First-principles data

Compound, Symmetry, Case, Theory, Remark, Result
ZnHfO3, #161, -, r2SCAN+D3(BJ)-ATM, -, lowest zone-center optical phonon frequency (negative if imaginary) 84.64 cm-1; mean electronic dielectric constant ε∞ 4.380; directionally averaged long-wavelength refractive index 2.093; linear birefringence (e-ray index minus o-ray index) -0.032
ZrTaAg, #129, -, HSEsol, -, density of states within about 0.4 eV of the Fermi energy 0.694 states/eV per atom
ordered Cs0.5Na0.5MgSb0.25As0.75, #107, "-3.6% biaxial strain in (001), no Poisson relaxation", GGA-PBEsol, -, lowest zone-center optical phonon frequency (negative if imaginary) 56.87 cm-1
Ti2V3Cr, #166, -, GGA-PBEsol, -, density of states within about 0.2 eV of the Fermi energy 1.633 states/eV per atom; shear modulus (VRH average) 37.10 GPa; Hill-averaged Young's modulus 103.8 GPa; elastic stiffness c11 225.3 GPa; elastic stiffness c12 142.0 GPa; elastic stiffness c13 143.2 GPa
TaNbVN3, #174, -, DFT-LDA, -, density of states within about 0.2 eV of the Fermi energy 0.259 states/eV per atom
ScAlN2, P4/mmm, +1.2% biaxial strain in the (001) plane, GGA-PBEsol, -, E(ε) − E(0) 3.806 meV per atom; average in-plane stress (tensile positive) 5.150 GPa
Hf3TaC, #221, -, SOGGA, -, average volume per atom 18 Å^3/atom
antifluorite Mg2C, -, -, GGA-PBEsol, -, average volume per atom 13 Å^3/atom
Lu, #194, under biaxial strain of +1% in the (11-20) plane, GGA-PBEsol, -, density of states within about 0.2 eV of the Fermi energy 1.683 states/eV per atom; mean Fermi velocity ⟨vF⟩ 2.959 10⁵ m/s; Drude plasma energy ħω_p averaged over directions 4.280 eV; ρ0λ averaged over transport directions 9.591 10⁻¹⁶ Ω m²; E(ε) − E(0) 1.917 meV per atom; average in-plane stress (tensile positive) 1.080 GPa
In2AlP3, #186, -, r2SCAN+D3(BJ)-ATM, -, calculated direct band gap 1.765 eV
Cs2SnBrCl3I2, Fmm2, "+3% biaxial strain in the (100) plane, other dimensions held", r²SCAN, -, E(ε) − E(0) 4.855 meV per atom; average in-plane stress (tensile positive) 0.626 GPa
ordered LiInS1.5Se0.5, #5, -, GGA-PBEsol, -, electron band mass 0.26 m_e
MgZn4SeTe4, R3m, at 1 GPa, r²SCAN, -, static k value 10
SrMg2AsSb, #156, in the unit cell of CaMg2AsSb, r2SCANh, -, calculated electronic band gap 1.7 eV
Ti3HfC3N, #38, -, r²SCAN, -, resistivity ρ at 300 K 16 μΩ·cm
Ti2CuPtGa2, #187, -, SevenNet-l3i5 (machine-learned potential), -, bulk elastic modulus 140 GPa
Ca2Au2AsBi, P3m1, -, PBEsol+D3, -, average volume per atom 23 Å^3/atom
Hf4AuC2As, P-6m2, -, PET-OMat-S (machine-learned potential), -, formation energy -0.9 eV per atom
ordered Na0.5Li0.5HS, #5, -, MS-PBEl, -, average volume per atom 20 Å^3/atom
DySc4, #139, -, MACE-MPA-0 (machine-learned potential), -, formation energy 0.1 eV per atom
NiCu2Si, #119, -, r²SCAN, without LO-TO splitting, top zone-centre optical mode 294 cm-1
Cd5HgTe6, #156, -, Stillinger-Weber (force field), -, lowest zone-center optical phonon frequency (negative if imaginary) 23.29 cm-1
ZnSiSO2, #26, pressurized to 4 GPa, HISS, -, calculated electronic band gap 3.3 eV
CaBiS2Br, C2/m, +1% biaxial strain in the (010) plane, RS-DDH+SOC, -, calculated electronic band gap 2.6 eV
ordered Hf0.5Ti0.5WO4, #44, in the unit cell of HfZr2TiO8, GGA-PBEsol, -, magnetic moment per atom 0.0 Bohr magnetons per atom
Ta3Mo5, C2, -, GGA-PBEsol, -, lowest zone-center optical phonon frequency (negative if imaginary) 137.5 cm-1; λep 0.250; electron mean free path (EMFP) at 300 K 16.39 nm
WReS3Te, P3m1, +1.12% shear strain between [0001] and [1-100], HISS, -, density of states within about 0.2 eV of the Fermi energy 0.343 states/eV per atom
TaNbN2, Pmc21, -, GGA-PBEsol, -, bulk elastic modulus 221 GPa
ordered Sn0.5Si0.5O2, #30, -, r2SCAN+D3(BJ)-ATM, -, static k value 16
LaPbO2Br, #107, -, r²SCAN, -, average volume per atom 22 Å^3/atom
Si4C3Ge, #215, pressurized to 1.5 GPa, r²SCAN, without LO-TO splitting, top zone-centre optical mode 671 cm-1
Zr2Nb2CN3, #65, -, r²SCAN, -, average volume per atom 12 Å^3/atom